Crystal	System	Functional	Remark	Lower limit of log10 of the uptake rate on oxidised Cu over that on SiO2 (150 °C)	Lower limit of log10 of the uptake rate on oxidised Cu over that on SiO2 (250 °C)	Lower limit of log10 of the uptake rate on oxidised Cu over that on SiO2 (350 °C)	Upper limit of log10 of the uptake rate on oxidised Cu over that on SiO2 (150 °C)	Upper limit of log10 of the uptake rate on oxidised Cu over that on SiO2 (250 °C)	Upper limit of log10 of the uptake rate on oxidised Cu over that on SiO2 (350 °C)
model native CuO_x surface (Cu2O(100), 5.6 bridge-bonded OH per nm²) relative to an amorphous SiO2 surface (4.1 OH per nm²)	initial uptake of HfCl4 after the inhibitor ethanol (100 Pa; a layer with a one-molecule gap in each cell wherever it stays), at 10 Pa precursor	transition-state theory on r2SCAN+rVV10 (no better than guessing on published processes)	this method missed its lab check on sticking probabilities; first steps on ideal surfaces, not a film's selectivity; one patch of a glass that a learned potential made; the limits are for a further step that takes 1 s or no time; the slab has a lower form; this approach missed its lab check on selectivity; uptake on oxidised Cu may be too low	-2.5	-2.8	-3.0	0.0	0.0	0.0